Q: What does DFT (PBEsol) give for orthorhombic MgSiN2 (Pna21) (+2.25% biaxial strain in the (100) plane, other dimensions held)?
A: The strain energy E<sub>s</sub> is 13.71 meV/atom and the mean in-plane stress σ<sub>∥</sub> (positive = tensile) is 8.757 GPa.

Task: estimate the MACE-MPA-0 (machine-learned potential) result for Ca<sub>2</sub>Cu<sub>2</sub>PAs (P-6m2, no. 187) (+1.6% [1-100] uniaxial strain, lateral dimensions fixed).
Answer: strain energy E<sub>s</sub> 2.295 meV/atom and axial stress under uniaxial loading (tensile positive) 2.316 GPa

Q: What does GAM give for ZrGeO<sub>4</sub> (Cmmm, no. 65) ((001) biaxial strain, ε<sub>∥</sub> = +3%, ε<sub>⊥</sub> = 0)?
A: The strain energy E<sub>s</sub> is 20.80 meV/atom and the mean in-plane stress σ<sub>∥</sub> (positive = tensile) is 9.478 GPa.

Task: estimate the DFT (r2SCAN) result for SiC (I2<sub>1</sub>2<sub>1</sub>2<sub>1</sub>, no. 24) ((001) biaxial strain, ε = +0.5%).
Answer: strain energy E<sub>s</sub> 0.507 meV/atom and mean in-plane stress σ<sub>∥</sub> (positive = tensile) 1.647 GPa